Calculated properties

compound & symmetry & system & method & remark & result \\
\hline
Fe7V6 & R-3m & - & PET-OMat-S (machine-learned potential) & - & lowest optical phonon at the zone centre (negative if imaginary) 113.3 cm⁻¹ \\
monoclinic FeCo$_{3}$Pt & P2$_{1}$/m & +1.5% (001) biaxial strain & PET-OMat-S (machine-learned potential) & - & volume 12 Å³ per atom \\
Li5PSe & P4/mmm & - & MACE-MPA-0 (machine-learned potential) & - & bulk modulus 42 GPa \\
monoclinic C$_{2}$H$_{12}$Ga$_{2}$N$_{2}$ & P2$_{1}$/c & - & r²SCAN+D4+SOC & - & calculated smallest direct gap 5.239 eV \\
tetragonal V$_{5}$MnFe$_{4}$ & P4/mmm & +1.5% (001) biaxial strain & PBEsol & - & density of states within about 0.2 eV of the Fermi level 1.201 states/eV per atom; spin polarisation near the Fermi level 55.68 %; largest spin moment on one atom 0.914 μB; energy relative to the unstrained cell 4.725 meV/atom; mean in-plane stress, positive in tension 4.320 GPa \\
monoclinic NbW$_{4}$Mo$_{2}$ & Cm & -1.5% (001) biaxial strain & PBEsol & - & volume 16 Å³ per atom \\
hexagonal Na$_{3}$Sc$_{3}$Ga$_{2}$N$_{6}$ & P-6 & +1.6% biaxial (0001) strain at constant perpendicular cell length & r2SCAN & - & mean distance to the nearest neighbour 2.018 Å; shortest distance from Ga to its first shell of neighbours 1.872 Å; longest distance from Ga to its first shell of neighbours 1.919 Å \\
cubic LiLuNiGe & F-43m & - & PBEsol & without LO-TO splitting & highest zone-center phonon 408 cm⁻¹ \\
NpRh2Ge2 & I4/mmm & +4.5% uniaxial strain along [001] & PBEsol & - & lattice constant a 3.998 Å; lattice constant c 10.89 Å; density 11.21 g/cm³; mean distance to the nearest neighbour 2.578 Å; shortest distance from Rh to its first shell of neighbours 2.443 Å; longest distance from Rh to its first shell of neighbours 2.443 Å \\
triclinic CuAg$_{3}$Zn$_{2}$Si$_{2}$S$_{8}$ & P1 & uniaxially strained by +1% along [010] & PBEsol & - & hole mass (harmonic mean over directions) 0.730 m_e; energy relative to the unstrained cell 0.389 meV/atom; uniaxial stress, positive in tension 0.687 GPa \\
tetragonal InTe & I4/mcm & +2.4% uniaxial strain along [001] & HSE06 & - & onset of strong absorption (10 per μm) 1.910 eV; reflectance at 589 nm 39.09 %; refractive index at 589 nm 4.258; extinction coefficient at 589 nm 0.563; refractive index at 193 nm 1.101; extinction coefficient at 193 nm 2.196 \\
orthorhombic Ga$_{4}$SnSb$_{2}$Te & Fmm2 & Fmm2-ordered & r2SCAN & - & density 5.422 g/cm³; mean distance to the nearest neighbour 2.642 Å; lattice constant a 8.718 Å; lattice constant b 26.14 Å; lattice constant c 12.40 Å \\
monoclinic IrCo$_{4}$ & C2/m & - & PBEsol & - & shortest distance from Co to its first shell of neighbours 2.418 Å; longest distance from Co to its first shell of neighbours 2.573 Å \\
monoclinic Pb$_{7}$STe$_{6}$ & C2/m & - & r2SCAN & - & calculated smallest direct gap 0.943 eV \\
monoclinic In$_{3}$BN$_{2}$Sb$_{2}$ & Pm & - & r²SCAN+D3(BJ) & - & density 6.312 g/cm³; mean distance to the nearest neighbour 2.183 Å; lattice constant a 5.497 Å; lattice constant b 2.924 Å; lattice constant c 10.30 Å; β of the conventional cell 95.33 ° \\
V4Ga2GeC & P-3m1 & - & r2SCAN & - & formation energy -0.3 eV per atom \\
tetragonal V$_{2}$WAl & P4$_{2}$/mmc & - & PET-OMat-S (machine-learned potential) & - & formation energy -0.1 eV per atom \\
cubic VMo$_{3}$ & Fm-3m & pressure: 5 GPa & HSE06 & - & density of states within about 0.2 eV of the Fermi level 0.425 states/eV per atom; mean Fermi velocity 8.147 10⁵ m/s; shear modulus (Hill average) 123.8 GPa; Young's modulus (Hill average) 325.6 GPa; elastic constant C11 535.6 GPa; elastic constant C12 172.3 GPa \\
trigonal NaInHfF$_{6}$ & P312 & +2% (10-10) biaxial strain & HSE06+BSE & - & binding energy of the lowest direct exciton 1.282 eV; energy of the lowest bright exciton 4.378 eV; refractive index at 589 nm with excitons 1.742 \\
tetragonal Cu$_{3}$AsTe$_{4}$ & I-42m & - & BEEF-vdW & doubtful: it includes the strain energy of another functional's geometry & formation energy 0.0 eV per atom \\
C15 NbCr$_{2}$ & Fd-3m & uniaxially strained by +2% along [110] & SevenNet-0 (machine-learned potential) & - & energy relative to the unstrained cell 1.335 meV/atom; uniaxial stress, positive in tension 1.739 GPa \\
monoclinic In$_{2}$Ga$_{2}$Bi$_{2}$AsSb & C2 & - & PET-OMat-S (machine-learned potential) & - & shear modulus (Hill average) 20.47 GPa; Young's modulus (Hill average) 51.93 GPa; Poisson's ratio (Hill average) 0.268; longitudinal speed of sound in a polycrystal 3.240 km/s; transverse speed of sound in a polycrystal 1.824 km/s; elastic Debye temperature 188.0 K \\
CaTaNO2 & P4mm & - & PBEsol & - & static dielectric constant 31 \\
orthorhombic Ni$_{2}$AlB$_{2}$ & Cmmm & - & WC & doubtful: it includes the strain energy of another functional's geometry & formation energy -0.3 eV per atom \\